Simulation summary

hydroxylated monoclinic-phase HfO₂ (1̄11), OH site density 2.3 per nm² terminal plus 2.3 per nm² bridging, reaction O-H* + Hf(MeCp)2Me(OMe) → O-Hf(MeCp)2(OMe)* + CH4 (first ligand exchange), 1.31 nm² cell / transition-state theory on r2SCAN+rVV10 (remark: this method missed its lab check on barriers; a higher saddle may lie on the way; other bonds change too) / log10(k/s⁻¹) from the adsorbed state at 100 °C: 5.2 / log10(k/s⁻¹) from the adsorbed state at 200 °C: 6.9 / log10(k/s⁻¹) from the adsorbed state at 300 °C: 8.0 / log10(k/s⁻¹) from the adsorbed state at 400 °C: 8.8
the third transition state in the aqueous cleavage of the Si-Si bond of Si(GeH3)2(OH)-SiH3 (a cluster model of SiGe) by HF2⁻, 3 further explicit waters, etchant at 1 mol/L, associative path; at this point: H transfer / B3LYP-D4/C-PCM (remark: the vibrations don't confirm a saddle) / distance between the central Si and the leaving Si: 4.325 angstrom